Simulation summary

Formula, System, Functional, Remark, Result
unsupported (100) nanosheet comprising 6 cationic layers of m-Hf0.5Zr0.5O2 (P21/c), "alternating Hf/Zr layers, coverage of 4 H2O per 27 Å² surface cell on each side", r2SCAN+rVV10, this method missed its lab check, "surface energy per unit area (mean of both faces, relative to the crystal and free H2O at 0 K) -1.0 J m-2; ΔE per adsorbed H2O with respect to the clean film (negative when adsorption is favored) -1.297 eV"
free-standing (110) slab of cubic (Fm-3m) HfO2 with 3 cation layers, "adsorbates: none, symmetry: constrained", r2SCAN+rVV10, not checked against measurements; keeps its phase only while its symmetry is held, surface energy per unit area (mean of both faces) 2.2 J m-2; energy with respect to the bulk monoclinic (P21/c) phase 1849.5 meV per cation; energy relative to the most stable structure found for this film 347 meV per cation; absolute value of the vacuum-level discontinuity across the film 0.00 eV
a free-standing (100) film of 6 cation layers cut from polar orthorhombic (Pca21) ZrO2, "polar axis c, with 2 H2O taken up on each face per 26 Å² cell", HSE06 on r2SCAN+rVV10 geometries, the same calculation in r2SCAN+rVV10 missed its lab check, "surface energy per unit area (mean of both faces, relative to the crystal and free H2O at 0 K) 0.0 J m-2; ΔE per adsorbed H2O with respect to the clean film (negative when adsorption is favored) -1.114 eV"